Calculated properties

BaCu30O16 [C222] was studied in r2SCAN+U, where its compression modulus equals 102 GPa. Ba3Cr2MoO9 [P63/mmc] was studied in r2SCAN+U, quasi-harmonic to first order, where its orientation-averaged CLTE at room temperature calculated with r²SCAN+U equals 9.8 10⁻⁶/K, its average linear CTE (300–1000 K, r2SCAN+U) equals 11.0 10⁻⁶/K, its average Grüneisen parameter at room temperature (r2SCAN+U) equals 1.60 and its isochoric thermal pressure coefficient γ_V at room temperature from r2SCAN with a Hubbard U correction equals 3.98 MPa/K. Zr3SiC2 [P63/mmc] was studied in r2SCAN, where its shear modulus equals 121 GPa and its elastic modulus (E) equals 296 GPa. Cu5Te4 [Pmm2] was studied in r2SCAN, where its mass density equals 7.14 g/cm³, its energy above the lowest-energy combination of other phases equals 5 meV atom⁻¹, its cohesive energy E_c equals 3.25 eV atom⁻¹ and its N(E_F) equals 0.41 per eV per atom. CuGeP2 [Pmc21] was studied in r2SCAN, where its mass density equals 4.44 g/cm³, its cohesive energy E_c equals 3.71 eV atom⁻¹ and its N(E_F) equals 0.377 per eV per atom. corundum-type Mg4Ta2O9 was studied in r2SCAN, where its κ_lat along the a axis at room temperature from the phonon Boltzmann equation in r2SCAN equals 7.54 W m⁻¹ K⁻¹, its lattice thermal conductivity along the b axis at room temperature (BTE, r2SCAN) equals 7.54 W m⁻¹ K⁻¹, its κ_L,c(300 K) from DFT (r2SCAN) + phonon BTE equals 8.45 W m⁻¹ K⁻¹, its MFP below which phonons contribute 50% of κ_lat at room temperature (r²SCAN, BTE) equals 70.0 nm, its lattice contribution to the thermal conductivity at room temperature (directional average, single isotope per element, r2SCAN + BTE) equals 7.92 W m⁻¹ K⁻¹ and its fractional four-phonon contribution to the inverse lifetime of heat-carrying phonons at room temperature from Boltzmann transport theory at the r2SCAN level equals 3.6 %. Within r2SCAN+rVV10, the (01-12) surface plane of Pt2B [R-3m] is found to have a work function Φ of 5.48 eV. Within r2SCAN+rVV10, GeOsS [Pmn21] is found to have a formation energy from the elements of -0.32 eV atom⁻¹. The (20-1) surface of Tl5SrTiVS8 [P21] was studied in r2SCAN+rVV10, where its surface energy equals 0.36 J/m². The (10-12) surface of CdZnMo3O8 [P63mc] was studied in r2SCAN+U (remark: may be polar), where its surface energy equals 1.33 J/m². Measurements on AlAs (F-43m) find a thermal conductivity of 0.91 W/(cm K) and a thermal conductivity of 84 W/(m K) (bulk, approximate value). Within r2SCAN, B8 AlAs (remark: without scattering by electrons; metallic, and in good metals electrons carry most of the heat; the lattice part leaves out scattering by electrons, so may be too high) is found to have a κ_e (Wiedemann–Franz, 300 K) of 19.00 W m⁻¹ K⁻¹, a κ_lat along the a axis at room temperature from the phonon Boltzmann equation in r2SCAN of 3.94 W m⁻¹ K⁻¹, a lattice thermal conductivity along the b axis at room temperature (BTE, r2SCAN) of 3.94 W m⁻¹ K⁻¹, a κ_L,c(300 K) from DFT (r2SCAN) + phonon BTE of 5.95 W m⁻¹ K⁻¹, a lattice contribution to the thermal conductivity at room temperature (directional average, single isotope per element, r2SCAN + BTE) of 4.61 W m⁻¹ K⁻¹ and a largest eigenvalue of κ_lat (r2SCAN, phonon BTE, T = 300 K) of 5.95 W m⁻¹ K⁻¹. Within r2SCAN+rVV10, CaGd2ThAs4 [R-3m] is found to have a largest atomic magnetic moment of 7.02 Bohr magnetons, a saturation magnetisation μ_0M_s of 0.00 T and an energy advantage of parallel spin alignment over the best alternative arrangement of -2 meV per magnetic atom.